Computed values

1. In₂F₃ (C2/m), (001) plane strained biaxially by +0.75%: DFT-HSE06 volume 18.8 Å³ per atom
2. Tl2Te (P-3m1), +3% biaxial strain in the (0001) plane: DFT-r2SCAN energy relative to the unstrained cell 5.623 meV/atom, mean in-plane stress, positive in tension 0.839 GPa